r²SCAN predicts that mercury cobalt thiocyanate (HgCo(SCN)4) (I-4) has a mean phonon frequency ⟨ω⟩ for Hg atoms of 55 cm^-1, a mean phonon frequency ⟨ω⟩ for Co atoms of 216 cm^-1, a mean phonon frequency ⟨ω⟩ for C atoms of 747 cm^-1, a mean phonon frequency ⟨ω⟩ for N atoms of 569 cm^-1 and a mean phonon frequency ⟨ω⟩ for S atoms of 241 cm^-1.
r2SCAN+U predicts that Na4FePtO6 (C2) has a mean phonon frequency ⟨ω⟩ for Na atoms of 232 cm^-1, a mean phonon frequency ⟨ω⟩ for Fe atoms of 218 cm^-1, a mean phonon frequency ⟨ω⟩ for Pt atoms of 186 cm^-1 and a mean phonon frequency ⟨ω⟩ for O atoms of 402 cm^-1.
r²SCAN gives alpha-lanthanum disulphide a mean phonon frequency ⟨ω⟩ for La atoms of 111 cm^-1 and a mean phonon frequency ⟨ω⟩ for S atoms of 223 cm^-1.
r2SCAN+rVV10 gives BSeF (P3m1) a mean phonon frequency ⟨ω⟩ for B atoms of 665 cm^-1, a mean phonon frequency ⟨ω⟩ for Se atoms of 188 cm^-1 and a mean phonon frequency ⟨ω⟩ for F atoms of 328 cm^-1.
r²SCAN gives AgCuF6 (R-3) a mean phonon frequency ⟨ω⟩ for Ag atoms of 201 cm^-1, a mean phonon frequency ⟨ω⟩ for Cu atoms of 281 cm^-1 and a mean phonon frequency ⟨ω⟩ for F atoms of 294 cm^-1.
r²SCAN gives ordered Cd0.5Zn0.5O (P3m1) a mean phonon frequency ⟨ω⟩ for Cd atoms of 124 cm^-1, a mean phonon frequency ⟨ω⟩ for Zn atoms of 170 cm^-1 and a mean phonon frequency ⟨ω⟩ for O atoms of 416 cm^-1.
r²SCAN gives AgAsSeS (Pm) a mean phonon frequency ⟨ω⟩ for Ag atoms of 59 cm^-1, a mean phonon frequency ⟨ω⟩ for As atoms of 151 cm^-1, a mean phonon frequency ⟨ω⟩ for Se atoms of 125 cm^-1 and a mean phonon frequency ⟨ω⟩ for S atoms of 204 cm^-1.
r²SCAN gives KTeOF3 (P2_1) a mean phonon frequency ⟨ω⟩ for K atoms of 122 cm^-1, a mean phonon frequency ⟨ω⟩ for Te atoms of 171 cm^-1, a mean phonon frequency ⟨ω⟩ for O atoms of 422 cm^-1 and a mean phonon frequency ⟨ω⟩ for F atoms of 257 cm^-1.
r2SCAN+U gives InCrF4 (C2/c) a mean phonon frequency ⟨ω⟩ for In atoms of 67 cm^-1, a mean phonon frequency ⟨ω⟩ for Cr atoms of 333 cm^-1 and a mean phonon frequency ⟨ω⟩ for F atoms of 289 cm^-1.
r2SCAN+rVV10 gives CaMg2BiAs (P3m1) a mean phonon frequency ⟨ω⟩ for Ca atoms of 150 cm^-1, a mean phonon frequency ⟨ω⟩ for Mg atoms of 226 cm^-1, a mean phonon frequency ⟨ω⟩ for Bi atoms of 79 cm^-1 and a mean phonon frequency ⟨ω⟩ for As atoms of 135 cm^-1.
r2SCAN+U gives quadruple perovskite DyCu3Fe4O12 (Im-3) a mean phonon frequency ⟨ω⟩ for Dy atoms of 90 cm^-1, a mean phonon frequency ⟨ω⟩ for Cu atoms of 270 cm^-1, a mean phonon frequency ⟨ω⟩ for Fe atoms of 254 cm^-1 and a mean phonon frequency ⟨ω⟩ for O atoms of 443 cm^-1.
r²SCAN predicts that Zr4ON3 (Cmmm) has a mean phonon frequency ⟨ω⟩ for Zr atoms of 184 cm^-1, a mean phonon frequency ⟨ω⟩ for O atoms of 341 cm^-1 and a mean phonon frequency ⟨ω⟩ for N atoms of 478 cm^-1.
r²SCAN gives CuCd2GaS4 (Cm) a mean phonon frequency ⟨ω⟩ for Cu atoms of 99 cm^-1, a mean phonon frequency ⟨ω⟩ for Cd atoms of 102 cm^-1, a mean phonon frequency ⟨ω⟩ for Ga atoms of 164 cm^-1 and a mean phonon frequency ⟨ω⟩ for S atoms of 257 cm^-1.
r2SCAN+rVV10 gives SrP (P-62m) a mean phonon frequency ⟨ω⟩ for Sr atoms of 121 cm^-1 and a mean phonon frequency ⟨ω⟩ for P atoms of 227 cm^-1.
r2SCAN+rVV10 gives KLaSiSe4 (P2_1) a mean phonon frequency ⟨ω⟩ for K atoms of 95 cm^-1, a mean phonon frequency ⟨ω⟩ for La atoms of 103 cm^-1, a mean phonon frequency ⟨ω⟩ for Si atoms of 374 cm^-1 and a mean phonon frequency ⟨ω⟩ for Se atoms of 133 cm^-1.
r²SCAN predicts that potassium fluoroboratoberyllate (KBe2(BO3)F2) (R32) has a mean phonon frequency ⟨ω⟩ for K atoms of 112 cm^-1, a mean phonon frequency ⟨ω⟩ for Be atoms of 711 cm^-1, a mean phonon frequency ⟨ω⟩ for B atoms of 941 cm^-1, a mean phonon frequency ⟨ω⟩ for O atoms of 573 cm^-1 and a mean phonon frequency ⟨ω⟩ for F atoms of 275 cm^-1.
r²SCAN gives cation-ordered wurtzite Zn3WN4 a mean phonon frequency ⟨ω⟩ for Zn atoms of 174 cm^-1, a mean phonon frequency ⟨ω⟩ for W atoms of 198 cm^-1 and a mean phonon frequency ⟨ω⟩ for N atoms of 554 cm^-1.
r²SCAN gives B2 YZn a mean phonon frequency ⟨ω⟩ for Y atoms of 119 cm^-1 and a mean phonon frequency ⟨ω⟩ for Zn atoms of 108 cm^-1.
r²SCAN predicts that BaZrTeO6 (P-31c) has a mean phonon frequency ⟨ω⟩ for Ba atoms of 89 cm^-1, a mean phonon frequency ⟨ω⟩ for Zr atoms of 222 cm^-1, a mean phonon frequency ⟨ω⟩ for Te atoms of 250 cm^-1 and a mean phonon frequency ⟨ω⟩ for O atoms of 439 cm^-1.
r²SCAN predicts that Y2IrO6 (P21/c) has a mean phonon frequency ⟨ω⟩ for Y atoms of 168 cm^-1, a mean phonon frequency ⟨ω⟩ for Ir atoms of 196 cm^-1 and a mean phonon frequency ⟨ω⟩ for O atoms of 433 cm^-1.
r2SCAN+rVV10 predicts that In3GaSb4 (P-43m) has a mean phonon frequency ⟨ω⟩ for In atoms of 116 cm^-1, a mean phonon frequency ⟨ω⟩ for Ga atoms of 152 cm^-1 and a mean phonon frequency ⟨ω⟩ for Sb atoms of 124 cm^-1.
r²SCAN gives Al2WO6 (P-31m) a mean phonon frequency ⟨ω⟩ for Al atoms of 417 cm^-1, a mean phonon frequency ⟨ω⟩ for W atoms of 207 cm^-1 and a mean phonon frequency ⟨ω⟩ for O atoms of 516 cm^-1.
r²SCAN gives double perovskite NaNd2IrO6 a mean phonon frequency ⟨ω⟩ for Na atoms of 268 cm^-1, a mean phonon frequency ⟨ω⟩ for Nd atoms of 128 cm^-1, a mean phonon frequency ⟨ω⟩ for Ir atoms of 195 cm^-1 and a mean phonon frequency ⟨ω⟩ for O atoms of 412 cm^-1.
r²SCAN predicts that Ba2CuHgO4 (P4/mmm) has a mean phonon frequency ⟨ω⟩ for Ba atoms of 109 cm^-1, a mean phonon frequency ⟨ω⟩ for Cu atoms of 220 cm^-1, a mean phonon frequency ⟨ω⟩ for Hg atoms of 83 cm^-1 and a mean phonon frequency ⟨ω⟩ for O atoms of 340 cm^-1.